Nd-substituted polar orthorhombic HfO2 with Nd on 6.25% of cation sites and 1.56% of the O sites vacant to compensate it, (111) film at +2% biaxial strain, one quasi-random Hf30Nd2O63 cell, single domain, axis 1 the long one and 3 along the polarization as counted from fluorite by r²SCAN+rVV10 -> clamped-ion e33 0.56 C/m2, e33 (internal-strain contribution) -2.18 C/m2, frozen-ion elastic constant C33 421 GPa
gadolinium-doped wurtzite Al0.83Sc0.17N (4.17% of cation sites), stress-free, one quasi-random Al38Sc8Gd2N48 cell, single domain by r²SCAN+rVV10 -> clamped-ion e33 -0.51 C/m2, e33 (internal-strain contribution) 2.42 C/m2, frozen-ion elastic constant C33 401 GPa
boron-doped wurtzite AlN, 16.7% of cation sites, column-ordered along the c direction, stress-free, Al40B8N48 cell, single domain by r²SCAN+rVV10 -> clamped-ion e33 -0.43 C/m2, e33 (internal-strain contribution) 1.85 C/m2, frozen-ion elastic constant C33 509 GPa
Sc,Cl-codoped polar orthorhombic ZrO2 (Pca2₁) with Sc on 3.12% of cation sites and Cl on 1.56% of anion sites, stress-free, one quasi-random Zr31ScO63Cl cell, single domain, axis 1 the long one and 3 along the polarization as counted from fluorite by r²SCAN+rVV10 -> clamped-ion e33 0.64 C/m2, e33 (internal-strain contribution) -2.37 C/m2, frozen-ion elastic constant C33 412 GPa
wurtzite Al0.83Sc0.17N doped with O (12.5% of anion sites), charge-compensated by cation vacancies (4.17% of cation sites), stress-free, one quasi-random Al38Sc8N42O6 cell, single domain by r²SCAN+rVV10 -> clamped-ion e33 -0.44 C/m2, e33 (internal-strain contribution) 2.66 C/m2, frozen-ion elastic constant C33 393 GPa
wurtzite AlN with Mg on 8.33% of the cation sites and V on 4.17% of the cation sites, stress-free, one quasi-random Al42Mg4V2N48 cell, single domain by r²SCAN+rVV10 -> clamped-ion e33 -0.48 C/m2, e33 (internal-strain contribution) 2.04 C/m2, frozen-ion elastic constant C33 445 GPa
indium-doped wurtzite GaN (33.3% of cation sites), (0001) film at -1% biaxial strain, one quasi-random Ga32In16N48 cell, single domain by r²SCAN+rVV10 -> clamped-ion e33 -0.88 C/m2, e33 (internal-strain contribution) 1.73 C/m2, frozen-ion elastic constant C33 420 GPa
Dy-substituted polar orthorhombic HfO2 with Dy on 18.8% of cation sites and 4.69% of the O sites vacant to compensate it, stress-free, one quasi-random Hf26Dy6O61 cell, single domain, axis 1 the long one and 3 along the polarization as counted from fluorite by r²SCAN+rVV10 (remark: the polar phase is strongly distorted) -> clamped-ion e33 0.36 C/m2, e33 (internal-strain contribution) -0.67 C/m2, frozen-ion elastic constant C33 438 GPa